Calculated properties

r2SCAN+rVV10 predicts that a surface Ru atom (bonded to 9 Ru, and to N of the adsorbate; 0.1 Å above the adsorbate-free surface's top heavy atom) beside intact adsorbed NH3 on bare Ru(0001) (coverage 0.99 per nm²) has a smallest bond length d(Ru–Ru) of 2.62 Å, a longest Ru–Ru bond of 2.73 Å and a d(Ru–N_ads) of 2.20 Å.